## the reaction C2H2* → 2 CH* on Al/Cu-terminated η2-CuAl(001) (axes b < c < a)
rev-vdW-DF2 results
remark: not checked against measurements
ΔEr (each adsorbed species calculated separately): 0.28 eV

## amorphous ternary oxide containing indium and gallium in a mole ratio of 1 to 1, O atom (bonded to 2 In and 1 Ga; 2.71 Å from the defect) at an O vacancy (charge +2; the missing O was bonded to 3 In and 1 Ga; nearest metals In at 2.4 Å, In at 2.5 Å, Ga at 2.7 Å, In at 2.7 Å and Ga at 3.2 Å)
DFT-r2SCAN results
remark: such values missed their lab check; a learned potential made the glass; the structure isn't a minimum in HSE06
¹⁷O quadrupolar coupling constant C_Q: 4.09 MHz
asymmetry ηQ of the quadrupole coupling tensor: 0.04

## MgO (space group Fm-3m), Os on Mg's site, charge +3, spin 3/2, about Oh symmetry, nucleus: Os with 6 O at 1.96 to 1.97 Å, part of the defect and with the most spin
DD-PBE0 on HSE06 geometries results
remark: transition-metal guests' couplings missed their lab check; much of the isotropic part may be the PAW potential's error; the PAW potential made test molecules' isotropic parts too large; the orbital term is left out, and may be large; the isotropic part lacks core polarization
isotropic hyperfine parameter a of ¹⁸⁹Os: -394 MHz

## amorphous mixed oxide of indium, gallium and zinc in the atomic proportions 1:3:6, Zn atom (bonded to 4 O; 2.94 Å from the defect) at interstitial H (charge +1; as a hydroxyl; nearest metals Zn at 2.4 Å, Zn at 2.4 Å, Zn at 2.5 Å, In at 2.8 Å and Ga at 2.8 Å)
DFT-r2SCAN results
remark: such values missed their lab check; a learned potential made the glass; includes a lasting rearrangement of the glass; the sign means little, as η is near 1
C_Q (e²qQ/h) of ⁶⁷Zn: -14.2 MHz
asymmetry ηQ of the quadrupole coupling tensor: 0.92

## Si-H cleavage by OH⁻(aq) in SiH2(OH)-H, associative pathway, 3 additional explicit waters, etchant concentration 1 mol/L
r2SCAN-D4/SMD//B3LYP-D4 results
remark: this method missed its lab check
Gibbs free energy of the product complex relative to the separated reactants at 25 °C: -96.8 kJ mol⁻¹

## 4H-SiC, carbon-on-silicon antisite paired with a carbon-on-silicon antisite, most stable configuration of each charge state
DFT-HSE06 results
remark: the pair may not be bound; not checked against measurements
minimum principal component of the elastic dipole tensor for q = 0 (positive = expansive): -30.2 eV
intermediate eigenvalue of the elastic dipole tensor in charge state 0 (positive for lattice expansion): -28.6 eV
P1 in the 0 charge state (elastic dipole principal values ordered P1 ≥ P2 ≥ P3, positive for dilatation of the crystal): -27.7 eV

## Ge(111), with one H on each top Ge atom, etch step (*Ge)2GeH2 + H(g) → (*Ge)GeH3 + *Ge• (H• breaking the Ge-Ge back bond; once the site has reacted with 1 H2), 1.25 nm² cell
r2SCAN+rVV10 results
remark: not checked against measurements; includes the relief of any strain from the step before
ΔE_rxn from isolated reactants to product: -1.33 eV

## hexagonal La2O3 (space group P-3m1), Al on La's site next to Al on La's site, charge +1, spin 1/2, about C1 symmetry, nucleus: Al with 4 O at 1.77 to 1.86 Å and 1 Al at 2.65 Å, part of the defect, 5.96 Å from the atom with the most spin
DFT-HSE06 results
remark: the isotropic part lacks core polarization
smallest-magnitude principal component of A(²⁷Al): -0.12 MHz
intermediate-magnitude principal value of the ²⁷Al hyperfine tensor: -0.14 MHz
largest-magnitude principal component of A(²⁷Al): 0.15 MHz

## bare (-111)-oriented monoclinic HfO2 surface, one impact of a neutral 25 eV Ar atom, off-normal angle 55°, line of incidence missing Hf at 1.2 Å below the top by 1.80 Å and O at 0.4 Å below the top by 1.58 Å, substrate at 0 K, z measured downward from the highest host atom, z < 0 above
r2SCAN molecular dynamics results
remark: one trajectory, not a mean
slab KE at t = 188.1 fs: 6.97 eV
slab KE at t = 229.2 fs: 7.68 eV

## amorphous mixed oxide of indium, gallium and zinc in the atomic proportions 1:1:2, O atom (bonded to 2 In and 1 Ga; 3.91 Å from the defect) at interstitial H (charge -1; as a hydroxyl; nearest metals Ga at 2.3 Å, Zn at 2.4 Å, In at 3.0 Å, Ga at 3.1 Å and In at 3.1 Å)
HSE06 on r2SCAN geometries results
remark: such values missed their lab check; a learned potential made the glass; it may ionize in a larger cell; metals trap two of the electrons, and in HSE06 such forms are almost never as stable as charge +1
¹⁷O quadrupolar coupling constant C_Q: 6.00 MHz

## chlorine-on-oxygen substitutional defect in InGaZnO4 (amorphous, low density, 5.24 g/cm³)
DD-PBE0 results
remark: a learned potential made the glass; not checked against measurements; only 4 of 8 sites gave a value; a lower hop is often missed; one hop doesn't show how mobile it is; the sites that gave a value needn't be typical
standard deviation across sites of the lowest single-hop activation energy of Cl, charge +1: 0.95 eV

## amorphous In-Ga oxide (In:Ga = 2:1), Ga atom (neighbours O at 1.80, 1.88 and 1.90 Å; H at 1.73 Å; nearest metal In at 3.21 Å; 1.73 Å from the defect) at an O vacancy holding one H (charge +1; as H on metal; the missing O was bonded to 2 In and 1 Ga; nearest metals Ga at 1.9 Å, In at 2.1 Å, In at 2.2 Å, In at 3.4 Å and In at 3.6 Å)
HSE06 on r2SCAN geometries results
remark: such values missed their lab check; a learned potential made the glass
⁷¹Ga quadrupole coupling C_Q (eQV_zz/h): -23.7 MHz
asymmetry ηQ of the quadrupole coupling tensor: 0.74

## ZrSiO4 (space group I41/amd), Y on Zr's site, charge 0, spin 1/2, about C1 symmetry, nucleus: O with 1 Si at 1.66 Å and 2 Zr at 2.22 to 2.29 Å, 2.32 Å from the atom with the most spin
DFT-HSE06 results
remark: the defect's images may have set the spin's place; the sign means little, as η is near 1
eQV_zz/h at the ¹⁷O nucleus: 4.16 MHz
asymmetry of the EFG tensor: 0.93

## acetic-acid-assisted wet-etch step in which water cleaves the Si-O bond of Si(OSiH3)3-OH, a cluster representing SiO2, 3 additional explicit H₂O, etchant at 1 mol L⁻¹, alternative pathway (associative) rather than the lowest found
PBE0-D3(BJ)/SMD//B3LYP-D4 results
remark: this method missed its lab check
ΔG‡(25 °C, largest rise from reactants or any earlier minimum): 70.9 kJ mol⁻¹

## bare Ru(0001), ordered monolayer of the carboxylic acid C7HF5O2 (R-COOH → RCOO* + ½ H2, R = pentafluorophenyl), 3.97 molecules per nm², 2 per cell
rev-vdW-DF2 results
remark: this kind of calculation missed its lab check
ML thickness (top atom of uncoated substrate to top atom of film, leaving out H): 8.3 Å

## silver at the coincidence-lattice interface between Mo(110) and the Si-terminated (111) face of cubic 3C-SiC, substituting for Mo 1.0 Å from the interface plane, one solute atom per 0.84 nm², matched at 6:5 surface cells, rotated by 19.5°, SiC strained by 2.3% and 0.2%
DFT-r2SCAN results
remark: not checked against measurements; an idealized interface, with no sites tried inside the SiC
segregation energy relative to a substitutional site in bulk Mo (negative = favorable segregation): -0.71 eV